HSE06+D3 gives a 2D form of TiP2S6 (R3) (number of layers: 1) an electron band mass of 3.19 m_0.

r²SCAN predicts that Lu2Si2O7 (P21/c) has an electron band mass of 0.47 m_0.

HISS+SOC gives TlCl2Br (Cm) an electron band mass of 0.55 m_0.

TASK gives Li2MgZrSe2S2 (P2/m) an electron band mass of 0.41 m_0.

HSE gives Ge2STe (Pmc21) (remark: doubtful: the result may have an error that comes from the set-up or the analysis) an electron band mass of 0.37 m_0.

HISS predicts that InGaSe2 (Pmm2) has an electron band mass of 0.15 m_0.

HLE16 predicts that Hg2MgCd5Te8 (Pm) has an electron band mass of 0.11 m_0.

r2SCAN+D3(BJ)-ATM predicts that SbAsTe3 (Pnma) has an electron band mass of 0.16 m_0.